Na/Y co-doped rocksalt ZnO with 25% Na and 25% Y on the cation sites, stress-free, Zn₂₄Na₁₂Y₁₂O₄₈ SQS supercell, one configuration
functional: LDA
remark: not checked against measurements
lattice constant a: 4.478 Å

2H-stacked WS₂ (P63/mmc) in which chlorine substitutes for 1% of the sulfur atoms (impurity density 3.7×10²⁰ cm⁻³), bulk layered host, neutral dopants in periodic supercell geometry, lattice held at undoped r2SCAN+rVV10 values, site sym. m, w/o SOC
functional: r2SCAN on r2SCAN+rVV10 geometries
remark: not checked against measurements; another form is close in energy, and other methods may prefer it
share of the conduction band edge on Cl: 1.7 %
spin splitting of the conduction band edge (minority minus majority): -0.008 eV

TiTaN₂ (I4₁/amd), point defect Zn_Ti, atomically ordered alloy
functional: r²SCAN
Bader charge of Zn: 1.23 e
magnetic moment of Zn: 0 μB
relaxation volume: 1.5 Å³
shortest Zn-N distance: 2.15 Å

nitrogen dangling bond with two Si neighbours and one Ga neighbour plus an added F atom, near the interface of Si₃N₄ grown on the polar faces of Al₀.₂₅Ga₀.₇₅N, 1.4 Å into amorphous Si₃N₄ from interface 1 (metal-polar Al₀.₂₅Ga₀.₇₅N(0001)/Si₃N₄)
functional: HSE06
remark: one site in one model; a metastable level; the glass itself may hold the carrier; a lower structure may be missing; a nearby site is lower; a lower state of another sort isn't counted; the carrier is trapped on other atoms nearby; this method missed its lab check
transition level above valence band of Al0.25Ga0.75N (+1/0): 0.68 eV

an extra Hf atom in amorphous Zr41Si11N48, relaxed from the largest voids, mean over sites
functional: RPBE on r2SCAN geometries
remark: not checked against measurements; a learned potential made the glass; an estimate, as the glass settled further at some sites
solution energy (against bulk Hf): -0.58 eV

α-cristobalite SiO₂(101) surface with 4.9 single silanol groups per nm², band of the umbrella of CH3 bonded to C (one mode per cell) at the reacting site after the step O-MoCl4* + AlEt3 → O-MoEtCl3* + AlEt2Cl (earlier: MoCl5 binds at O-H and loses Cl as HCl), 1.6 nm² supercell
functional: PBEsol
remark: such values missed their lab check in r2SCAN+rVV10; another conformer than in r2SCAN+rVV10; the product may have lower forms
harmonic wavenumber: 1325 cm-1

wurtzite aluminum nitride, Ge_Al-O_N associate, charge +1, spin 1/2, about Cs symmetry, nucleus: Ge with 3 N at 1.89 to 1.90 Å, part of the defect and with the most spin
functional: PBEsol on HSE06 geometries
remark: this charge is never the stable one
quadrupole coupling eQVzz/h of ⁷³Ge: -10.2 MHz
net spin on the atom (in its Voronoi cell): 0.395 electrons

a-InGaO (In:Ga = 1:5), Ga atom (bonded to 3 O and 1 H; to 4 O without the defect; 1.52 Å from the defect) at an O vacancy holding one H (charge +1; as H on metal; the missing O was bonded to 3 Ga; nearest metals Ga at 1.5 Å, Ga at 1.9 Å, Ga at 3.4 Å, Ga at 3.6 Å and Ga at 3.6 Å)
functional: LAK on r2SCAN geometries
remark: such values missed their lab check; a learned potential made the glass; includes a lasting rearrangement of the glass
quadrupole coupling C_Q of ⁷¹Ga: -32.6 MHz

cubic yttria, point defect Ca_Y, charge 0, spin 1/2, on the Y site with 6 O at a mean 2.28 Å, about C1 symmetry, nucleus: O with 4 Y at 2.22 to 2.37 Å, 2.99 Å from the atom with the most spin
functional: HSE06
remark: a lower, rearranged state exists
net p spin on the atom (in its PAW sphere): 0.034 electrons

4H-silicon carbide, Mg_Si-Hᵢ associate, lowest formation energy configuration for each q
functional: HSE06
remark: not checked against measurements
lowest principal value of the elastic dipole (positive if it expands the crystal) (charge -1, Fermi level at the valence band top): 10.7 eV
middle principal value of the elastic dipole (positive if it expands the crystal) (charge -1, Fermi level at the valence band top): 15.2 eV
highest principal value of the elastic dipole (positive if it expands the crystal) (charge -1, Fermi level at the valence band top): 18.0 eV

O-site C with added F close to the a-SiO₂/a-InGaZnO₄ interface, 1.7 Å into the a-InGaZnO₄ from interface 1
functional: HSE06
remark: one site in one model; a metastable level; the passivant doesn't stay bonded at the defect; includes a wider rearrangement of the stack; an unsure charge correction; this method missed its lab check
transition level above valence band of amorphous InGaZnO4 (+4/+3): 1.18 eV

monoclinic hafnia, point defect As_O, within the RTA at 300 K, 1×10²⁰ cm⁻³ defects of net charge +5, arsenic displaced on relaxation to a quasi-interstitial position by the empty threefold oxygen site, scattering by free electrons and holes omitted
functional: PBEsol (partly with r2SCAN force constants) + T-matrix and Boltzmann transport
remark: the same calculation in r2SCAN missed its lab check on dopants that give free carriers; the defect's scattering is probably a little low; the host's anharmonic force constants fit less well than usual
phonon frequency (below which 50% of the heat is carried): 1.9 THz
phonon mean free path (below which 50% of the heat is carried): 27 nm

HZO (Pc), point defect Rh_Hf, polar orthorhombic phase, Hf and Zr in alternate (001) planes, charge -2, spin 1/2, about C1 symmetry, nucleus: O with 2 Zr at 2.14 to 2.22 Å, 1 Rh at 2.15 Å and 1 Hf at 2.22 Å, 2.15 Å from the atom with the most spin
functional: r2SCAN on HSE06 geometries
remark: in a test radical the isotropic part was over 25% off the all-electron value
isotropic ¹⁷O hyperfine coupling a: -8.63 MHz
axial ¹⁷O hyperfine coupling b (A∥ = a + 2b): -0.97 MHz

silicon dangling bond backed by two Si and one Ge near the interface of SiO₂ on Si₀.₅Ge₀.₅(001) biaxially strained to Si, 0.8 Å into the Si0.5Ge0.5 from interface 2, total charge +1, reaction: Si-H + H in a bond of the channel → bare Si + H2
functional: r2SCAN + transition-state theory with a kT/h prefactor
remark: one path at one site in one model; the reactants have a lower arrangement; the same calculation in HSE06 missed its lab check
log10 of the zero-point-corrected forward rate per second (at 125 °C): 3.7
log10 of the zero-point-corrected forward rate per second (at 400 °C): 7.7

Au atom dissolved interstitially in amorphous HfSiO₄, charge state q = +3, lowest-energy site per supercell, averaged over supercells
functional: r²SCAN
remark: this method missed its lab check; a learned potential made the glass
distance from Au to its nearest atom: 1.97 Å

amorphous Ga-Zn oxide (Ga:Zn = 2:1), O atom (bonded to 2 Ga and 2 Zn; 3.81 Å from the defect) at an O vacancy with one H 2.6 Å away (charge -1; as H on metal; the missing O was bonded to 3 Ga; the metals nearest to the vacant site are Ga at 1.4 Å, Ga at 1.6 Å, Ga at 2.2 Å, Ga at 3.4 Å and Zn at 3.4 Å)
functional: HSE06 on r2SCAN geometries
remark: such values missed their lab check; a learned potential made the glass; metals trap two of the electrons
quadrupole coupling C_Q of ¹⁷O: 3.87 MHz

bare tetragonal W₂N(001), of the β-Mo₂N type, ordered monolayer of the carboxylic acid C9H18O2 (R-COOH → RCOO* + ½ H2, R = octyl), 3.64 molecules/nm², 2 per cell
functional: rev-vdW-DF2
remark: not checked against measurements
work function of the uncoated surface: 4.23 eV

hydroxylated α-Al₂O₃(0001) with 15.3 bridging OH per nm², reaction O-H* + B(OEt)3 → O-B(OEt)2* + EtOH (first ligand exchange), 1.37 nm² surface cell
functional: HSE06-D3(BJ)//r2SCAN+rVV10
calculated gap of the thin slab with its surface states (before the step): 5.65 eV
highest occupied level of the slab (before the step, relative to vacuum): -6.32 eV
lowest unoccupied level of the slab (before the step, relative to vacuum): -0.67 eV
calculated gap of the thin slab with its surface states (at the transition state): 5.74 eV
calculated gap of the thin slab with its surface states (after the step, with any gaseous product gone): 5.39 eV
highest occupied level of the slab (after the step, with any gaseous product gone, relative to vacuum): -5.95 eV

In-Ga-Zn oxide (amorphous, 10:1:1 metal atomic ratio), In atom (bonded to 5 O; 3.82 Å from the defect) at an O vacancy holding one H (charge +1; as H on metal; the missing O was bonded to 2 In and 1 Ga; nearest metals In at 1.8 Å, In at 2.2 Å, Ga at 2.8 Å, In at 3.2 Å and In at 3.6 Å)
functional: r²SCAN
remark: such values missed their lab check, which had only other elements; a learned potential made the glass
quadrupole coupling C_Q of ¹¹⁵In: -196 MHz
field-gradient asymmetry η: 0.81

O diffusion along the (10-11)[1-210] symmetric tilt grain boundary in hcp Ti
functional: RPBE
remark: the same calculation in r2SCAN missed its lab check
migration barrier of the interstitial O (along [1-210]): 1.73 eV
migration barrier of the interstitial O (along [10-1-2]): 1.81 eV

aqueous-phase reaction of F⁻ with the titanium silicate model cluster SiF₃–OTi(OH)₃ that breaks the Si–O bond, 3 extra explicit H2O, [etchant] = 1 M, associative pathway
functional: LC-ωPBE-D3(BJ)/SMD//B3LYP-D4
remark: this method missed its lab check; includes the metal's uptake of water; the metal may hold too few waters; forms with a further bridge, which can be much lower, were left out
Gibbs energy of the reactant complex relative to the separated reactants (25 °C): 9.7 kJ/mol
Gibbs energy of the first transition state relative to the separated reactants (Si-F forms, 25 °C): 25.9 kJ/mol
Gibbs energy of the first intermediate relative to the separated reactants (adduct, 25 °C): -15.6 kJ/mol
Gibbs energy of the second transition state relative to the separated reactants (Si-O forms, 25 °C): 13.5 kJ/mol
Gibbs energy of the second intermediate relative to the separated reactants (adduct, 25 °C): -13.2 kJ/mol
Gibbs energy of the third transition state relative to the separated reactants (H transfer, 25 °C): -7.2 kJ/mol

β-Si₃N₄(101̄0) (NH₂: 4.5/nm², NH: 4.5/nm²), reaction N-H* + WF6 → N-WF5* + HF (first ligand exchange), 1.32 nm² surface cell
functional: rev-vdW-DF2//r2SCAN+rVV10
remark: not checked against measurements; other bonds change too
reaction energy (from the separated reactants to the separated products): -0.72 eV
reaction energy (from the separated reactants to the adsorbed products, before desorption): -1.27 eV
desorption energy of the gaseous product: 0.55 eV

non-polar orthorhombic (Pbcn) HfO2 with Ba on 3.12% of the cation sites and W on 3.12% of the cation sites, stress-free, one quasi-random Hf30BaWO64 cell
functional: r2SCAN+rVV10
effective coordination number of Ba: 6.8
mean bond length of Ba: 2.537 Å
effective coordination number of Hf: 5.8
mean bond length of Hf: 2.082 Å
effective coordination number of W: 5.5
mean bond length of W: 1.913 Å

sphalerite zinc telluride, point defect Mg_Zn, electrically neutral, 1x10^20 defects/cc
functional: r2SCAN + T-matrix and Boltzmann transport
remark: this method missed its lab check; the change in the bonds probably reaches beyond the atoms calculated
mean phonon-defect scattering rate from the force-constant change alone (0.5 THz): 0.020 ns⁻¹
mean phonon-defect scattering rate from the force-constant change alone (1 THz): 0.80 ns⁻¹
mean phonon-defect scattering rate from the force-constant change alone (1.5 THz): 15 ns⁻¹
mean phonon-defect scattering rate from the force-constant change alone (2 THz): 7.4 ns⁻¹

carbon (Fd3̄m), Se_C-V_C associate, in the most stable geometry along its diffusion pathway
functional: r²SCAN
remark: depends on the cell's size; a rival form or path lies close; this method missed its lab check
lowest principal value of the elastic dipole (positive if it expands the crystal) (charge 0): -19.3 eV
middle principal value of the elastic dipole (positive if it expands the crystal) (charge 0): 31.4 eV
highest principal value of the elastic dipole (positive if it expands the crystal) (charge 0): 31.4 eV

W (Pm-3n), interstitial Cr
functional: r²SCAN
Bader charge of Cr: -0.08 e
magnetic moment of Cr: 0 μB
relaxation volume: 16.4 Å³
shortest Cr-W distance: 2.24 Å

GaN(0001) with 75% OH and 25% H₂O on the top-layer Ga sites, surface O atom (bonded to H and Ga; accepting an H bond from N, donating an H bond to O; level with the adsorbate-free surface's top heavy atom) beside reacted SiMe3(NMe2) (turned into C5H16NSi (with H from the slab, with no bond to the surface)), adsorbate coverage of 0.95 per nm²
functional: r2SCAN+rVV10
remark: the slab has an unscreened polarization field; the surface is metastable, as it has a lower form; other products may be lower
bond length O-H: 0.98 Å
bond length O-Ga: 1.84 Å
hydrogen-bond length from H to its acceptor (donated to O): 1.82 Å
hydrogen-bond length from H to its acceptor (accepted from N): 1.58 Å

rhodium metal (Fm3̄m), scandium diffusion by exchange with a vacancy, substitutional on the Rh site, paired with V_Rh
functional: RPBE on r2SCAN geometries
remark: the same calculation in r2SCAN missed its lab check on differences between solutes
activation energy of diffusion with equilibrium vacancies: 3.25 eV
activation energy of diffusion at a fixed vacancy concentration: 1.49 eV

initially bare Cu(111), then modified (added O: 9.1 per nm²), recoil ejection of O from the surface, kick along the outward normal to the O atom, which has 3 O-Cu bonds to the surface and is outermost, 0.66 nm² cell at 0 K, one trajectory after a recoil of 6.88 eV
functional: r2SCAN molecular dynamics
force pulling the O back (at 6.1 fs): 4.58 eV/Å
force pulling the O back (at 13.59 fs): 4.86 eV/Å
force pulling the O back (at 24.32 fs): 1.56 eV/Å
force pulling the O back (at 35.96 fs): 0.91 eV/Å
force pulling the O back (at 53.2 fs): 0.38 eV/Å

molybdenum disilicide (I4/mmm), manganese hopping between interstitial positions
functional: PBEsol on r2SCAN geometries
remark: not checked against measurements; a lower path may be missing
migration barrier (within the (001) plane): 2.04 eV

amorphous InGaZnO4 with 6.9 OH per nm², C atom (bonded to H and 2 C, and to Zn of the surface) of intact adsorbed Pt(MeCp)Me3, coverage 0.86 per nm²
functional: r2SCAN+rVV10
remark: one small patch, and a learned potential made the glass; the surface is metastable, as it has a lower form; partly dissociated, with a bond stretched by over 18%; a bond of the surface opens
bond length C-H: 1.09 Å
shortest bond length C-C: 1.42 Å
longest bond length C-C: 1.45 Å
bond length C-Zn (to the surface): 2.23 Å
height above the adsorbate-free surface's top heavy atom: 0.9 Å

perovskite cell of 8 BaTiO₃ units with co-substitution of 6 Ba by Ca and 6 Ti by Hf, disorder modeled by one quasirandom supercell at zero stress
functional: HSE06 on r2SCAN+rVV10 geometries
remark: not checked against measurements; the perovskite cell's tilts and polarity may come from its cation order
energy relative to 0.25 perovskite BaTiO3 + 0.75 perovskite CaHfO3: 128.0 meV per formula unit